DFT results

Within HSE06 on r²SCAN geometries, an In atom (bonded to 5 O; 3.96 Å from the defect) at an O vacancy (charge 0; the missing O was bonded to 2 In, 1 Ga and 1 Zn; nearest metals In at 2.1 Å, Zn at 2.2 Å, In at 2.3 Å, Ga at 2.4 Å and Zn at 3.3 Å) in amorphous InGaZnO4 (a-InGaZnO4) (remark: such values missed their lab check, which had only other elements; a learned potential made the glass) is found to have a ¹¹⁵In nuclear quadrupole coupling constant (C_Q) of -197 MHz. An In atom (bonded to 5 O; 2.71 Å from the defect) at interstitial H (charge -1; as a hydroxyl; nearest metals Zn at 2.4 Å, Zn at 2.5 Å, In at 2.7 Å, In at 2.7 Å and In at 3.5 Å) in amorphous In-Zn mixed oxide with a molar In-to-Zn ratio of 5:1 was studied in HSE06 on r²SCAN geometries (remark: such values missed their lab check, which had only other elements; a learned potential made the glass; it may ionize in a larger cell; metals trap two of the electrons, and in HSE06 such forms are almost never as stable as charge +1; includes a lasting rearrangement of the glass), where its ¹¹⁵In nuclear quadrupole coupling constant (C_Q) equals -371 MHz. Within DFT-r2SCAN, an In atom (bonded to 5 O; 3.41 Å from the defect) at interstitial H (charge -1; as a hydroxyl; nearest metals Ga at 2.4 Å, Zn at 2.5 Å, In at 2.6 Å, Zn at 2.7 Å and Ga at 3.1 Å) in amorphous In-Ga-Zn oxide (In:Ga:Zn = 2:1:1) (remark: such values missed their lab check, which had only other elements; a learned potential made the glass; metals trap two of the electrons, and in HSE06 such forms are almost never as stable as charge +1; includes a lasting rearrangement of the glass) is found to have a ¹¹⁵In nuclear quadrupole coupling constant (C_Q) of -174 MHz and a η (EFG) of 0.74. An In atom (bonded to 5 O; 3.52 Å from the defect) at interstitial H (charge -1; as a hydroxyl; nearest metals Ga at 2.5 Å, Ga at 2.6 Å, Zn at 2.6 Å, In at 2.8 Å and Ga at 2.8 Å) in amorphous In-Ga-Zn oxide (In:Ga:Zn = 1:2:1) was studied in LAK on r²SCAN geometries (remark: such values missed their lab check, which had only other elements; a learned potential made the glass; it may ionize in a larger cell; metals trap two of the electrons, and in HSE06 such forms are almost never as stable as charge +1), where its ¹¹⁵In nuclear quadrupole coupling constant (C_Q) equals 267 MHz. An In atom (bonded to 7 O; 3.38 Å from the defect) at interstitial H (charge +1; as a hydroxyl; nearest metals In at 2.6 Å, In at 2.7 Å, In at 2.7 Å, In at 3.0 Å and Ga at 3.0 Å) in amorphous In-Ga mixed oxide with a molar In-to-Ga ratio of 1:1 was studied in DFT-r2SCAN (remark: such values missed their lab check, which had only other elements; a learned potential made the glass; includes a lasting rearrangement of the glass), where its ¹¹⁵In nuclear quadrupole coupling constant (C_Q) equals 168 MHz and its η (EFG) equals 0.67. An In atom (bonded to 6 O; 3.20 Å from the defect) at interstitial H (charge +1; as a hydroxyl; nearest metals In at 2.6 Å, Ga at 2.6 Å, In at 2.7 Å, Ga at 2.7 Å and Ga at 3.0 Å) in amorphous mixed oxide of indium, gallium and zinc in the atomic proportions 2:2:1 was studied in LAK on r²SCAN geometries (remark: such values missed their lab check, which had only other elements; a learned potential made the glass), where its ¹¹⁵In nuclear quadrupole coupling constant (C_Q) equals 113 MHz. Within HSE06 on r²SCAN geometries, an In atom (bonded to 5 O; 2.73 Å from the defect) at interstitial H (charge -1; as a hydroxyl; nearest metals In at 2.6 Å, Zn at 2.7 Å, In at 2.7 Å, In at 2.7 Å and Zn at 2.8 Å) in amorphous In-Zn oxide (In:Zn = 2:1) (remark: such values missed their lab check, which had only other elements; a learned potential made the glass; it may ionize in a larger cell; metals trap two of the electrons, and in HSE06 such forms are almost never as stable as charge +1) is found to have a ¹¹⁵In nuclear quadrupole coupling constant (C_Q) of -232 MHz. Within DFT-r2SCAN, an In atom (bonded to 5 O; 3.80 Å from the defect) at interstitial H (charge +1; as a hydroxyl; nearest metals In at 2.7 Å, In at 2.7 Å, In at 2.8 Å, In at 3.1 Å and In at 3.3 Å) in amorphous In2O3 (a-In2O3) (remark: such values missed their lab check, which had only other elements; a learned potential made the glass; includes a lasting rearrangement of the glass) is found to have a ¹¹⁵In nuclear quadrupole coupling constant (C_Q) of -115 MHz and a η (EFG) of 0.82. Within DFT-r2SCAN, an In atom (bonded to 6 O at 2.12 to 2.34 Å) in amorphous mixed oxide of indium, gallium and zinc in the atomic proportions 3:1:2 (melt-quench model no. 4, without defects) (remark: such values missed their lab check, which had only other elements; a learned potential made the glass) is found to have a ¹¹⁵In nuclear quadrupole coupling constant (C_Q) of -162 MHz and a η (EFG) of 0.39. An In atom (bonded to 6 O; 3.64 Å from the defect) at an O vacancy (charge 0; the missing O was bonded to 3 In; nearest metals In at 1.7 Å, In at 2.1 Å, In at 2.1 Å, In at 3.1 Å and In at 3.6 Å) in amorphous mixed oxide of indium, gallium and zinc in the atomic proportions 10:1:1 was studied in HSE06 on r²SCAN geometries (remark: such values missed their lab check, which had only other elements; a learned potential made the glass), where its ¹¹⁵In nuclear quadrupole coupling constant (C_Q) equals -132 MHz. An In atom (bonded to 5 O; to 6 O without the defect; 2.58 Å from the defect) at interstitial H (charge -1; as a hydroxyl; nearest metals Zn at 2.4 Å, In at 2.6 Å, In at 2.6 Å, In at 3.0 Å and In at 3.0 Å) in amorphous mixed oxide of indium, gallium and zinc in the atomic proportions 4:2:3 was studied in HSE06 on r²SCAN geometries (remark: such values missed their lab check, which had only other elements; a learned potential made the glass; it may ionize in a larger cell; metals trap two of the electrons, and in HSE06 such forms are almost never as stable as charge +1; includes a lasting rearrangement of the glass), where its ¹¹⁵In nuclear quadrupole coupling constant (C_Q) equals 184 MHz. An In atom (bonded to 5 O; 3.10 Å from the defect) at interstitial H (charge -1; as H on metal; nearest metals Zn at 1.8 Å, In at 1.9 Å, Zn at 2.0 Å, Zn at 3.0 Å and In at 3.1 Å) in amorphous In-Zn mixed oxide with a molar In-to-Zn ratio of 1:1 was studied in HSE06 on r²SCAN geometries (remark: such values missed their lab check, which had only other elements; a learned potential made the glass; it may ionize in a larger cell; usually not the lowest form at this charge; the sign means little, as η is near 1), where its ¹¹⁵In nuclear quadrupole coupling constant (C_Q) equals -192 MHz. Within DFT-r2SCAN, an In atom (neighbours O at 2.03, 2.08, 2.20 and 2.36 Å; H at 1.86 Å; nearest metal In at 3.09 Å; 1.86 Å from the defect) at an O vacancy holding two H (charge +2; as one H on metal and a hydroxyl; the missing O was bonded to 2 In and 2 Zn; nearest metals In at 2.0 Å, Zn at 2.2 Å, In at 2.4 Å, Zn at 2.7 Å and Zn at 3.1 Å) in amorphous In-Ga-Zn oxide (In:Ga:Zn = 3:1:1) (remark: such values missed their lab check, which had only other elements; a learned potential made the glass) is found to have a ¹¹⁵In nuclear quadrupole coupling constant (C_Q) of 316 MHz and a η (EFG) of 0.84. An In atom (bonded to 6 O; 3.88 Å from the defect) at an O vacancy holding one H (charge +1; as H on metal; the missing O was bonded to 2 In and 1 Ga; nearest metals In at 2.0 Å, In at 2.1 Å, Ga at 2.8 Å, In at 3.1 Å and Ga at 3.2 Å) in amorphous In-Ga mixed oxide with a molar In-to-Ga ratio of 2:1 was studied in DFT-r2SCAN (remark: such values missed their lab check, which had only other elements; a learned potential made the glass; includes a lasting rearrangement of the glass), where its ¹¹⁵In nuclear quadrupole coupling constant (C_Q) equals -369 MHz and its η (EFG) equals 0.45. An In atom (bonded to 6 O; 3.97 Å from the defect) at an O vacancy holding two H (charge +2; as one H on metal and a hydroxyl; the missing O was bonded to 1 In and 3 Zn; nearest metals Zn at 2.0 Å, Zn at 2.3 Å, Zn at 2.4 Å, In at 2.4 Å and Zn at 3.2 Å) in amorphous In-Zn mixed oxide with a molar In-to-Zn ratio of 1:3 was studied in LAK on r²SCAN geometries (remark: such values missed their lab check, which had only other elements; a learned potential made the glass), where its ¹¹⁵In nuclear quadrupole coupling constant (C_Q) equals -98 MHz. Within LAK on r²SCAN geometries, an In atom (with a share of the trapped electrons; neighbours O at 2.11, 2.16, 2.25 and 2.41 Å; nearest metal In at 2.87 Å; 3.38 Å from the defect) at interstitial H (charge -1; as a hydroxyl; nearest metals Zn at 2.6 Å, In at 2.8 Å, In at 2.9 Å, In at 3.1 Å and In at 3.1 Å) in amorphous mixed oxide of indium, gallium and zinc in the atomic proportions 5:1:3 (remark: such values missed their lab check, which had only other elements; a learned potential made the glass; metals trap two of the electrons, and in HSE06 such forms are almost never as stable as charge +1; includes a lasting rearrangement of the glass; the sign means little, as η is near 1) is found to have a ¹¹⁵In nuclear quadrupole coupling constant (C_Q) of -217 MHz and a η (EFG) of 0.95. Within DFT-r2SCAN, an In atom (bonded to 6 O; to 5 O without the defect; 3.70 Å from the defect) at an O vacancy holding one H (charge +1; as H on metal; the missing O was bonded to 3 In and 1 Ga; nearest metals In at 2.1 Å, In at 2.4 Å, In at 2.5 Å, Ga at 3.2 Å and Ga at 3.4 Å) in amorphous In-Ga mixed oxide with a molar In-to-Ga ratio of 3:1 (remark: such values missed their lab check, which had only other elements; a learned potential made the glass; includes a lasting rearrangement of the glass) is found to have a ¹¹⁵In nuclear quadrupole coupling constant (C_Q) of 236 MHz and a η (EFG) of 0.81. An In atom (bonded to 6 O; 3.20 Å from the defect) at interstitial H (charge -1; as a hydroxyl; nearest metals In at 2.5 Å, Zn at 2.6 Å, In at 2.7 Å, In at 2.7 Å and In at 3.0 Å) in amorphous mixed oxide of indium, gallium and zinc in the atomic proportions 4:1:1 was studied in HSE06 on r²SCAN geometries (remark: such values missed their lab check, which had only other elements; a learned potential made the glass; it may ionize in a larger cell; metals trap two of the electrons, and in HSE06 such forms are almost never as stable as charge +1), where its ¹¹⁵In nuclear quadrupole coupling constant (C_Q) equals 202 MHz. Within DFT-r2SCAN, an In atom (bonded to 5 O; 3.29 Å from the defect) at interstitial H (charge +1; as a hydroxyl; nearest metals Zn at 2.5 Å, Zn at 2.6 Å, In at 2.7 Å, In at 3.0 Å and Zn at 3.3 Å) in amorphous In-Ga-Zn oxide (In:Ga:Zn = 5:1:6) (remark: such values missed their lab check, which had only other elements; a learned potential made the glass) is found to have a ¹¹⁵In nuclear quadrupole coupling constant (C_Q) of 204 MHz and a η (EFG) of 0.59. An In atom (bonded to 5 O; 2.15 Å from the defect) at an O vacancy (charge 0; the missing O was bonded to 4 In; nearest metals In at 1.9 Å, In at 2.1 Å, In at 2.2 Å, Ga at 3.3 Å and In at 3.6 Å) in amorphous In-Ga oxide (In:Ga = 1:2) was studied in DFT-r2SCAN (remark: such values missed their lab check, which had only other elements; a learned potential made the glass), where its ¹¹⁵In nuclear quadrupole coupling constant (C_Q) equals -153 MHz and its η (EFG) equals 0.86. Within HSE06 on r²SCAN geometries, an In atom (bonded to 5 O; 3.50 Å from the defect) at an O vacancy (charge 0; the missing O was bonded to 4 Ga; nearest metals Ga at 1.3 Å, Ga at 1.6 Å, Ga at 2.3 Å, Ga at 2.3 Å and Ga at 3.4 Å) in amorphous In-Ga mixed oxide with a molar In-to-Ga ratio of 1:5 (remark: such values missed their lab check, which had only other elements; a learned potential made the glass) is found to have a ¹¹⁵In nuclear quadrupole coupling constant (C_Q) of 336 MHz. Within DFT-r2SCAN, an In atom (bonded to 4 O at 2.02 to 2.17 Å) in amorphous mixed oxide of indium, gallium and zinc in the atomic proportions 2:1:2 (melt-quench model no. 2, without defects) (remark: such values missed their lab check, which had only other elements; a learned potential made the glass) is found to have a ¹¹⁵In nuclear quadrupole coupling constant (C_Q) of 347 MHz and a η (EFG) of 0.33.